DFT results

CrScO4 (I41/amd), NSP calculation
functional: r²SCAN
unit-cell edge length a: 6.789 Å
cell parameter along the c axis: 6.089 Å
mass per unit volume: 3.809 g/cm^3
average nearest-neighbor distance: 1.771 Å